Within r2SCAN, NaLa(CO₃)₂ (Pmc2₁, orthorhombic) is found to have an aa component of the lattice thermal conductivity tensor at 300 K (BTE with r2SCAN force constants) of 1.85 W/(m K), a component of the lattice thermal conductivity tensor along b at 300 K (DFT-r2SCAN, BTE) of 1.33 W/(m K), a κ_L along c at 300 K (r2SCAN-BTE) of 1.92 W/(m K), a phonon MFP at 50% of cumulative κ_L at 300 K from the Boltzmann transport equation with r2SCAN of 13.6 nm, a mean κ_lat at 300 K with no phonon–isotope scattering (r2SCAN phonon BTE) of 1.72 W/(m K) and a relative weight of four-phonon processes in the scattering of heat-conducting phonons at 300 K (r2SCAN Boltzmann transport) of 26.3 %.
CuMg2InSe4 (Pmn21) was studied in HSE06, where its volume equals 25.7 Å³/atom.
CeHf₃O₈ (P1̄, triclinic) was studied in HSE06, where its computed minimum direct band gap equals 4.08 eV, its computed E_g (with SOC) equals 3.97 eV, its mass per unit volume equals 9.10 g/cm3 and its decomposition energy ΔE_d (compound minus competing phases) equals 53 meV per atom.
Fe7PtN2 (Fm-3m) was studied in r2SCAN, where its enthalpy of formation equals -0.14 eV/atom.
Within r2SCAN, Pb₃O₄ (Pbam, orthorhombic) is found to have a shear modulus of 24 GPa and an elastic modulus (E) of 61 GPa.
The (110) surface of BiRe2O6 (C2/c) was studied in r2SCAN, where its surface energy equals 1.43 J/m2.
Within r²SCAN+U fit to orders, Monte Carlo, VO (Pmmn) (transition: Néel) is found to have a Néel temperature from energy mapping of 734 K.
The (101̄2) face of Sc₂AlB₂ (P6̄m2, hexagonal) was studied in r2SCAN, where its surface energy equals 1.56 J/m2.
Within Meep, on r²SCAN+rVV10, InAs₂Se₆ (C2/c, monoclinic) is found to have a wire grid polarizer contrast ratio at 365 nm of 21.1 dB and a WGP transmittance at 365 nm of 67 %.
La2B4O9 (P-1) was studied in HSE06, where its net magnetization equals 0.00 μB/atom.
MgHg₂Te₃ (Cc, monoclinic) was studied in r2SCAN, where its mass per unit volume equals 6.42 g/cm3, its decomposition energy ΔE_d (compound minus competing phases) equals 13 meV per atom and its crystal binding energy relative to isolated atoms equals 2.05 eV/atom.
Within ensemble Monte Carlo (on r²SCAN's valleys corrected by HSE06), CaBi₂Se₄ (R3̄m, rhombohedral) is found to have a drop in electron drift velocity from its peak to its value at twice the peak field of 22 %, a peak electron drift velocity of 0.70 10⁷ cm/s, an electric field to reach 90% of the maximum electron drift velocity of 54 kV/cm, a μ_e along the field (Monte Carlo) of 160 cm2/V·s, a threshold field E_th for peak electron velocity of 81 kV/cm and an average electron energy at 100 kV/cm of 0.185 eV.